amorphous phase of In-Ga-Zn-O with 2:1:1 cation stoichiometry, O atom (bonded to 4 In; 3.64 Å from the defect) at an O vacancy (charge 0; the missing O was bonded to 1 In and 2 Ga; nearest metals Ga at 1.6 Å, Ga at 1.6 Å, In at 2.1 Å, Zn at 3.2 Å and In at 3.2 Å); LAK on r2SCAN geometries (remark: such values missed their lab check; a learned potential made the glass); nuclear quadrupole coupling constant C_Q of ¹⁷O -2.33 MHz
amorphous phase of In-Ga-Zn-O with 4:2:3 cation stoichiometry, O atom (bonded to 1 In and 2 Zn at 1.86 to 2.06 Å), defect-free, quenched sample 3; r2SCAN (remark: such values missed their lab check; a learned potential made the glass; the sign means little, as η is near 1); nuclear quadrupole coupling constant C_Q of ¹⁷O -3.50 MHz; quadrupolar asymmetry parameter ηQ 0.97
amorphous In-Ga oxide (In:Ga = 1:5), O atom (bonded to 3 Ga at 1.84 to 1.98 Å) (the 2nd highest in coupling of 4 such), defect-free, quenched sample 1; r2SCAN with semicore states (remark: such values missed their lab check; a learned potential made the glass); nuclear quadrupole coupling constant C_Q of ¹⁷O 6.16 MHz
low-density amorphous structure of InGaZnO₄ at 4.75 grams per cubic centimetre, O atom (bonded to 2 In and 2 Zn at 2.01 to 2.18 Å), defect-free, quenched sample 8; LAK on r2SCAN geometries (remark: such values missed their lab check; a learned potential made the glass); nuclear quadrupole coupling constant C_Q of ¹⁷O 2.29 MHz
amorphous phase of In-Ga-Zn-O with 3:1:2 cation stoichiometry, O atom (bonded to 1 In, 1 Ga and 2 Zn at 1.86 to 2.21 Å), defect-free, quenched sample 2; r2SCAN (remark: such values missed their lab check; a learned potential made the glass); nuclear quadrupole coupling constant C_Q of ¹⁷O -3.10 MHz; quadrupolar asymmetry parameter ηQ 0.80
amorphous phase of In-Ga-Zn-O with 2:1:2 cation stoichiometry, O atom (bonded to 3 In and 1 Zn; 3.34 Å from the defect) at interstitial H (charge -1; as a hydroxyl; nearest metals Zn at 2.4 Å, Zn at 2.4 Å, Zn at 2.6 Å, In at 2.9 Å and In at 3.0 Å); LAK on r2SCAN geometries (remark: such values missed their lab check; a learned potential made the glass; it may ionize in a larger cell; metals trap two of the electrons, and in HSE06 such forms are almost never as stable as charge +1; includes a lasting rearrangement of the glass); nuclear quadrupole coupling constant C_Q of ¹⁷O -2.00 MHz
amorphous In-Ga-Zn oxide (In:Ga:Zn = 1:1:4), O atom (bonded to 4 Zn at 1.98 to 2.00 Å), defect-free, quenched sample 4; r2SCAN with semicore states (remark: such values missed their lab check; a learned potential made the glass; the sign means little, as η is near 1); nuclear quadrupole coupling constant C_Q of ¹⁷O 1.76 MHz
amorphous phase of In-Ga-Zn-O with 1:1:2 cation stoichiometry, O atom (bonded to 2 In, 1 Ga and 1 Zn at 1.87 to 2.31 Å), defect-free, quenched sample 6; LAK on r2SCAN geometries (remark: such values missed their lab check; a learned potential made the glass); nuclear quadrupole coupling constant C_Q of ¹⁷O 3.05 MHz
amorphous phase of In-Ga-Zn-O with 5:1:3 cation stoichiometry, O atom (bonded to 2 In, 1 Ga and 1 Zn; to 3 In and 1 Zn without the defect; 3.33 Å from the defect) at interstitial H (charge -1; as a hydroxyl; nearest metals Zn at 2.4 Å, Ga at 2.5 Å, In at 2.6 Å, In at 2.7 Å and In at 2.8 Å); r2SCAN (remark: such values missed their lab check; a learned potential made the glass; metals trap two of the electrons, and in HSE06 such forms are almost never as stable as charge +1); nuclear quadrupole coupling constant C_Q of ¹⁷O -2.42 MHz; quadrupolar asymmetry parameter ηQ 0.56
amorphous In-Zn mixed oxide with a molar In-to-Zn ratio of 5:1, O atom (bonded to 4 In at 2.07 to 2.33 Å), defect-free, quenched sample 2; HSE06 on r2SCAN geometries (remark: such values missed their lab check; a learned potential made the glass); nuclear quadrupole coupling constant C_Q of ¹⁷O 3.36 MHz
In₂O₃ (amorphous), O atom (bonded to 4 In at 2.08 to 2.21 Å), defect-free, quenched sample 2; LAK on r2SCAN geometries (remark: such values missed their lab check; a learned potential made the glass); nuclear quadrupole coupling constant C_Q of ¹⁷O 2.73 MHz
amorphous In-Ga oxide (In:Ga = 3:1), O atom (bonded to 2 In and 1 Ga; to 3 In and 1 Ga without the defect; 1.93 Å from the defect) at an O vacancy (charge +2; the missing O was bonded to 3 In and 1 Ga; nearest metals Ga at 1.9 Å, In at 2.3 Å, In at 2.5 Å, In at 2.5 Å and In at 3.4 Å); r2SCAN (remark: such values missed their lab check; a learned potential made the glass; includes a lasting rearrangement of the glass); nuclear quadrupole coupling constant C_Q of ¹⁷O -4.04 MHz; quadrupolar asymmetry parameter ηQ 0.58